First-principles data

entrance-channel complex of the gas-phase Sc(C2H5)2Cl + Zn(C2H5)2 → Sc(C2H5)3 + Zn(C2H5)Cl exchange reaction, calculated as a singlet; ωB97X-D3(BJ); C-Zn Mayer bond order (extra bond between the reactants) 0.40; overall charge on the first reactant's atoms by Hirshfeld (stockholder) partitioning -0.10 e